First-principles data

Compound; Theory; Remark; Activation barrier from the separately adsorbed reactants [eV]
the reaction CH3C(O)O* + O* → CH2C(O)O* + OH* on Ir(100); RPBE//rev-vdW-DF2; "the barrier may be too low, as DFT didn't follow the whole path; a lower minimum lies just before the saddle"; 1.44